DFT results

hexagonal gallium(III) nitride, Ti replacing Ga, most favourable atomic arrangement for each defect charge by HSEsol (remark: not checked against measurements) → V_rel (q = 0) 3.3 Å3, formation energy sensitivity to equibiaxial tensile strain in the (001) plane for the defect with charge 0, ∂E_form/∂ε -93 meV/%, strain sensitivity of the defect formation energy under [100] uniaxial tensile stress, signed minimum over orientations (q = 0) -37 meV/%, highest slope of formation energy vs. tensile strain among defect orientations, uniaxial stress along [100], charge 0 -19 meV/%
monoclinic HfO2 (P21/c), Se on O's site, in its lowest form at each charge by r²SCAN (remark: not checked against measurements) → V_rel (q = 0) 6.0 Å3, formation energy sensitivity to equibiaxial tensile strain in the (001) plane for the defect with charge 0, ∂E_form/∂ε -347 meV/%, strain derivative of the defect formation energy under uniaxial tension along [100], charge state 0 -28 meV/%
B2 ruthenium aluminide, Zr replacing Al by RPBE (remark: not checked against measurements) → relaxation volume 8.6 Å3, formation energy sensitivity to equibiaxial tensile strain in the (001) plane, ∂E_form/∂ε -110 meV/%, formation energy change per unit tensile strain under [100] uniaxial stress -38 meV/%
titanium aluminide (TiAl) (#123), diffusion of interstitial C, highest saddle point for diffusion in the (001) plane, C coordinated by 2 Al and 2 Ti by r²SCAN (remark: run without spin, though r2SCAN would give the crystal moments; rough, from a coarse k-mesh) → relaxation volume 7.5 Å3
CuAl2 (I4/mcm), Ti on Cu's site by r²SCAN → Ω_rel (supercell size: 192 sites) 12.1 Å3, minimum interatomic distance between the defect atom and Cu 2.43 angstrom, Bader charge on the Ti point-defect atom 0.63 e
zinc-blende ZnS (F-43m), Al on Zn's site, in its lowest form at each charge by HSE (remark: not checked against measurements) → relaxation volume (charge state +1, electron reservoir at the VBM) 2.1 Å3, defect relaxation volume in charge state +1 at EF = E_CBM 12.2 Å3, change in formation energy per unit tensile biaxial strain in the (001) plane for charge state +1 with the Fermi level at the valence band maximum -8 meV/%, formation energy change per unit tensile strain under [110] uniaxial stress, q = +1, EF at the valence band maximum -4 meV/%
diamond cubic Si (Fd-3m), B on Si's site next to Ga on Si's site, in its lowest form at each charge by HSE (remark: the pair may not be bound) → relaxation volume (charge state -2, electron reservoir at the VBM) -14.3 Å3, defect relaxation volume in charge state -2 at EF = E_CBM -8.6 Å3, change in formation energy per unit tensile biaxial strain in the (001) plane for charge state -2 with the Fermi level at the valence band maximum 110 meV/%, strain derivative of the defect formation energy for uniaxial stress along [110] (tensile strain positive), charge state -2, EF at the VBM, minimum over defect orientations 48 meV/%, maximum strain derivative of the defect formation energy over orientations, uniaxial tension along [110], charge state -2, Fermi level at the VBM 54 meV/%
4H-silicon carbide, interstitial B atom, most favourable atomic arrangement for each defect charge by DD-r2SCAN (remark: not checked against measurements) → relaxation volume (charge state +2, electron reservoir at the VBM) 2.7 Å3, defect relaxation volume in charge state +2 at EF = E_CBM 3.7 Å3, change in formation energy per unit tensile biaxial strain in the (001) plane for charge state +2 with the Fermi level at the valence band maximum -57 meV/%, formation energy change per unit tensile strain under [100] uniaxial stress, q = +2, EF at the valence band maximum -23 meV/%
copper (Cu) (#225), substitutional B by r²SCAN → Ω_rel (supercell size: 216 sites) -5.8 Å3, minimum interatomic distance between the defect atom and Cu 2.46 angstrom, Bader charge on the B point-defect atom -0.37 e
α-aluminum oxide, Fe replacing Al, most favourable atomic arrangement for each defect charge by DD-r2SCAN (remark: not checked against measurements) → V_rel (q = 0) 4.3 Å3
wurtzite AlN (P63mc), C on N's site next to interstitial H, in its lowest form at each charge by DD-r2SCAN (remark: not checked against measurements) → relaxation volume (charge state +1, electron reservoir at the VBM) 5.7 Å3, defect relaxation volume in charge state +1 at EF = E_CBM 12.7 Å3, change in formation energy per unit tensile biaxial strain in the (001) plane for charge state +1 with the Fermi level at the valence band maximum -62 meV/%, strain derivative of the defect formation energy for uniaxial stress along [100] (tensile strain positive), charge state +1, EF at the VBM, minimum over defect orientations -57 meV/%, maximum strain derivative of the defect formation energy over orientations, uniaxial tension along [100], charge state +1, Fermi level at the VBM -5 meV/%
cubic gallium(III) arsenide, interstitial O atom, most favourable atomic arrangement for each defect charge by DD-r2SCAN → V_rel (q = 0) 13.2 Å3, lowest (most negative or least positive) strain derivative of the formation energy among defect orientations, (001) biaxial tension, q = 0 -75 meV/%, (dE_f/dε_∥)_max over orientations, (001) biaxial strain, tension positive, q = 0 -65 meV/%, strain sensitivity of the defect formation energy under [110] uniaxial tensile stress, signed minimum over orientations (q = 0) -74 meV/%, highest slope of formation energy vs. tensile strain among defect orientations, uniaxial stress along [110], charge 0 3 meV/%
Al3 Ru2 (#139), interstitial N atom by r²SCAN → Ω_rel (supercell size: 245 sites) 6.6 Å3, minimum interatomic distance between the defect atom and Al 1.85 angstrom, Bader charge on the N point-defect atom -1.79 e
zinc-blende SiGe (#216), Sb–B defect pair (Sb_Si–B_Ge), alloy with ordered site occupancies, energetically preferred defect structure taken separately for each charge by r²SCAN (remark: not checked against measurements) → V_rel (q = 0) -8.0 Å3, formation energy sensitivity to equibiaxial tensile strain in the (001) plane for the defect with charge 0, ∂E_form/∂ε 55 meV/%, strain sensitivity of the defect formation energy under [110] uniaxial tensile stress, signed minimum over orientations (q = 0) 20 meV/%, highest slope of formation energy vs. tensile strain among defect orientations, uniaxial stress along [110], charge 0 33 meV/%
Al3Ti (I4/mmm), Co on Ti's site, D022 structure by r²SCAN (remark: it's magnetic in only some functionals) → Ω_rel (supercell size: 256 sites) -7.5 Å3, minimum interatomic distance between the defect atom and Al 2.63 angstrom, Bader charge on the Co point-defect atom -1.00 e, local magnetic moment of the Co defect atom, positive when parallel to the cell's total moment 1.27 μB
cubic yttria, vacancy–N defect pair (Va_O–N_O), most favourable atomic arrangement for each defect charge by DD-r2SCAN (remark: not checked against measurements) → V_rel (q = 0) 3.7 Å3